{"compound": "Cd4FeOSe4 (100)", "space_group": "I-4", "system": "film thickness 9.1 Å", "method": "r2SCAN", "remark": "doubtful", "DOS within ~0.2 eV of EF [states/eV per atom]": 0.174}